First-principles data

1. initially bare Ag(100), after adsorbing 12.0 O per nm², removal of one surface atom as Ag(g), 1.33 nm² cell: r2SCAN+rVV10 (remark: not checked against measurements; a rebuilt layer, which a real surface needn't reach; an upper bound) removal energy (at the easiest site found, with any ligands taken from the surface) 3.15 eV
2. gaseous SbH2(NEt2), name: (diethylamido)dihydridoantimony: ωB97X-D3(BJ) Hirshfeld charge on the Sb atom 0.26 e, least positive Hirshfeld charge on one lone H on the central Sb -0.07 e, most positive Hirshfeld charge on one lone H on the central Sb -0.06 e, Hirshfeld charge on the diethylamido ligand -0.13 e
3. Ga dangling-bond centre with two As and one O neighbours near the interface of Al₂O₃ and cation-terminated In₀.₅Ga₀.₅As(001), 0.5 Å into the In0.5Ga0.5As from interface 1, the upper cation-terminated (001) face of In0.5Ga0.5As against Al2O3, total charge 0, reaction: Ga-H → bare Ga + H on a nearby anion: HSE06 + transition-state theory with a kT/h prefactor (remark: one path at one site in one model; not checked against measurements) log10 of the zero-point-corrected forward rate per second (at 125 °C) -2.0, log10 of the zero-point-corrected forward rate per second (at 400 °C) 4.3, log10 of the zero-point-corrected reverse rate per second (at 125 °C) 10.3, log10 of the zero-point-corrected reverse rate per second (at 400 °C) 11.6
4. interstitial-type H defect near the interface of an orthorhombic HfO₂(100) layer on non-crystalline Al₂O₃, distance to interface 1 = 3.5 Å, in a-Al₂O₃, CN(O) = 1 at q = +1, CN(Al) = 2 at q = -1: r²SCAN (remark: one site in one model; a metastable level in HSE06; the same calculation in HSE06 missed its lab check) transition level above valence band of orthorhombic HfO2 (0/-1) 1.77 eV
5. gaseous ReO2H, name: hydridodioxorhenium: G0W0@ωB97X-D3(BJ)//ωB97X-D3(BJ) (remark: not checked against measurements; a ground state's spin is unsure) binding energy of occupied level 1 (counted from the highest, with levels of like energy grouped) 10.1 eV, binding energy of occupied level 2 (counted from the highest, with levels of like energy grouped) 11.1 eV, binding energy of occupied level 3 (counted from the highest, with levels of like energy grouped) 12.2 eV, binding energy of occupied level 4 (counted from the highest, with levels of like energy grouped) 12.3 eV, binding energy of occupied level 5 (counted from the highest, with levels of like energy grouped) 12.5 eV, binding energy of occupied level 6 (counted from the highest, with levels of like energy grouped) 12.9 eV
6. cubic GaAs, interstitial W (Wᵢ), charge +1, spin 1/2, about C3v symmetry, nucleus: As with 4 Ga at 2.46 to 2.50 Å and 1 W at 2.89 Å, 2.89 Å from the atom with the most spin, mean of 3 alike: r2SCAN on HSE06 geometries quadrupole coupling eQVzz/h of ⁷⁵As 66.5 MHz, net spin on the atom (in its Voronoi cell) -0.003 electrons
7. Y-substituted ZnO in the zinc blende structure, 4.17% of cation sites, charge-balanced by empty cation sites (2.08% of cation sites), stress-free, Zn₄₅Y₂O₄₈ SQS supercell, one configuration: r²SCAN (remark: not checked against measurements) energy relative to the wurtzite phase 22.3 meV per formula unit
8. bare β-Si₃N₄ (0001) surface, C atom (in C2F2; bonded to F and C, and to N of the surface) of reacted hexafluorobutadiene (split into C2F3 (on N and Si), C2F2 (on N and Si) and F (on Si)), 0.67 nm⁻² coverage: HSE06 ΔSCF on r2SCAN+rVV10 geometries (remark: its lab check passed, but had no case like this; the surface is metastable, as it has a lower form; other products may be lower) core-level C 1s binding energy (from the vacuum level of the adsorbate-free surface, calibrated to one measured line) 293.37 eV
9. protolytic elimination of HCl from SnCl₂ + HBr to form SnBrCl in the gas phase: ωB97X-D3(BJ) reaction entropy at 298 K and 1 bar 4.7 J/(mol K), zero-point contribution to the reaction enthalpy 1.0 kJ/mol
10. CH₃CH(CH₃)OH(a) → CH₃C(CH₃)OH(a) + H(a) on the Rh(111) surface with a preadsorbed chlorine density of 6.0 atoms/nm², surface cell area 1.01 nm²: harmonic transition-state theory on optB88-vdW//rev-vdW-DF2 (remark: the same calculation in rev-vdW-DF2 missed its lab check on clean surfaces' barriers; the barrier may be too high, as the path starts above the reactants' lowest state; the barrier may be too low, as DFT didn't follow the whole path; any barrier to entering the layer is left out; may be too fast, as any rise to the separated fragments isn't counted) log10 of the reaction probability per collision from the gas (300 °C, if the layer doesn't block it) -3.7
11. amorphous In-Ga-Zn oxide (In:Ga:Zn = 1:4:1), O atom (bonded to 3 Ga and 1 Zn; to 3 Ga without the defect; 2.62 Å from the defect) at interstitial H (charge -1; as H on metal; nearest metals Ga at 1.6 Å, Zn at 2.7 Å, Ga at 3.1 Å, Ga at 3.2 Å and Zn at 3.3 Å): HSE06 on r2SCAN geometries (remark: such values missed their lab check; a learned potential made the glass; usually not the lowest form at this charge) quadrupole coupling C_Q of ¹⁷O -3.32 MHz
12. SiMe3Cl adsorbed on hydroxylated α-Al2O3(1-102), with 4.1 terminal OH and 4.1 bridging OH per nm², adsorbed as the whole molecule, 0.82 per square nanometre: r2SCAN+rVV10 (remark: at best metastable, as a reacted form is lower in r2SCAN+rVV10) net Bader charge on the adsorbate 0.02 e, vacuum level shift on adsorption -0.56 eV
13. AlF₃/α-AlF₃(01-12) with one AlF₃ unit added, ligand transfer F* + Si(CH3)3(NMe2) → NMe2* + SiF(CH3)3, which hands NMe2 to the added Al atom (originally bonded to 5 F), 1.92 nm² surface cell: RPBE//r2SCAN+rVV10 (remark: not checked against measurements; the product has a lower form) reaction energy (from the separated reactants to the separated products) 0.54 eV, desorption energy of the gaseous product 0.33 eV
14. Pd_Ta defect 0.8 Å beneath the Si-terminated (10-12) surface of TaSi₂: rev-vdW-DF2 height of Pd above the clean surface's top atoms -1.00 Å, displacement of Pd from the lattice site 0.23 Å, distance from Pd to the nearest Si 2.44 Å, distance from Pd to the nearest Ta 3.03 Å, Bader charge of Pd -0.69 e, largest displacement of a host atom 0.09 Å
15. vapor-phase conversion of BBr₃ and GeH₃ into BBr₂ and GeH₃Br by an abstraction mechanism: ωB97M-V//ωB97X-D3(BJ) Eckart tunneling factor at the highest transition state (100 °C) 1, Eckart tunneling factor at the highest transition state (200 °C) 1, Eckart tunneling factor at the highest transition state (300 °C) 1, Eckart tunneling factor at the highest transition state (400 °C) 1
16. non-polar orthorhombic (Pbcn) HfO2 with Sc on 9.38% of the cation sites and V on 9.38% of the cation sites, stress-free, one quasi-random Hf26Sc3V3O64 cell: HSE06 on r2SCAN+rVV10 geometries (remark: not checked against measurements) energy relative to the polar Pca21 phase -33.6 meV per formula unit
17. Si₀.₅Ge₀.₅(100)-(2×1) with one H on each dimer atom, then O added at 3.3 per nm², recoil ejection of SiH from the surface, SiH given 15.58 eV along the outward surface normal as one unit, bound to the surface by 1 Si-Ge and 2 Si-O bonds, Si 1.36 Å beneath the top atom, 1.22 nm² cell, T = 0 K, one MD run: r2SCAN molecular dynamics force pulling the SiH back (at 66.25 fs) 1.21 eV/Å, force pulling the SiH back (at 86.55 fs) 0.36 eV/Å
18. rhombohedral AlLaO₃, Si replacing Al next to an Al vacancy (Si_Al–V_Al), energetically preferred configuration in each charge state: HSE06 (remark: rough, as the host's stress is far from linear; not checked against measurements) relaxation volume (charge -2, Fermi level at the valence band top) 4.0 Å³, relaxation volume (charge -2, Fermi level at the conduction band bottom) 6.9 Å³, slope of the formation energy with tensile biaxial strain in the (001) plane (charge -2, Fermi level at the valence band top) -71 meV/%, slope of the formation energy with tensile strain under uniaxial stress along [100] (charge -2, Fermi level at the valence band top, minimum over orientations) -23 meV/%, slope of the formation energy with tensile strain under uniaxial stress along [100] (charge -2, Fermi level at the valence band top, maximum over orientations) -2 meV/%
19. bare tetragonal SrTiO3(001), TiO2-ended, ordered monolayer of the thiol C18H38S (R-SH → RS* + H*, R = octadecyl, H* on a surface anion), 4.95 molecules per nm², 3 per cell: rev-vdW-DF2 (remark: protons moved, so the layer isn't quite the equation's product) number of gauche bonds in the tails 0 per cell, mean number of bonds to the surface 1 per molecule, mean bond length from the molecule's S to the surface's Ti 2.46 Å
20. second transition state (TS2) for breaking the Si-N bond of the Si3N4 model cluster Si(NHSiH₃)(NH₂)₂-NH₂ with H₂F₃⁻(aq), 3 further explicit waters, etchant at 1 mol/L, associative path; at this point: Si-N breaks and H transfer: ωB97M-V/SMD//B3LYP-D4 Si-N Wiberg bond order (bond to the leaving group) 0.10, intrinsic atomic orbital charge on the central Si 1.82 e, intrinsic atomic orbital charge on the leaving N -0.85 e
21. MoC (#187), vacancy-mediated migration of vanadium, substitutional on the Mo site, paired with a Mo vacancy, chemical potentials limited by the elemental phases or spontaneous vacancy formation, competing compounds neglected: RPBE on r2SCAN geometries (remark: the same calculation in r2SCAN missed its lab check; diffusion in real samples may be far faster) activation energy of diffusion with equilibrium vacancies (Mo-rich) 8.27 eV, activation energy of diffusion with equilibrium vacancies (C-rich) 7.90 eV
22. amorphous-phase Al₂SiO₅, one Kr atom, most favorable site in one cell, center to nearest glass atom 2.47 Å before insertion, shortest contact after insertion 2.85 Å for Kr–O, no thermal motion: r2SCAN+rVV10 (remark: a learned potential made the glass; bonds of the glass change; counted from a lower form of the glass) Bader charge of Kr 0.01 e, largest displacement of an atom of the glass 0.67 Å, strain energy of the glass 0.42 eV
23. ZrHfO₄ (#7), Cr replacing Hf (Cr_Hf), polar orthorhombic phase, alternating Hf/Zr (001) layers, charge state -1, S = 3/2, approximately C1 symmetry: r2SCAN on HSE06 geometries net spin on all the Cr atoms 2.85 electrons, net spin on all the Hf atoms 0.01 electrons, net spin on all the O atoms 0.11 electrons, net spin on all the Zr atoms 0.03 electrons
24. inward diffusion of O at the stepped Ir(211) surface, the most weakly bound atom of an adsorbed layer of 15.1 O atoms/nm² (11 per cell), with the others left on the surface, from its most stable site on the surface to that up to 2.15 Å deep: RPBE on rescaled rev-vdW-DF2 geometries (remark: not checked against measurements) overall barrier (without zero-point energy) 2.36 eV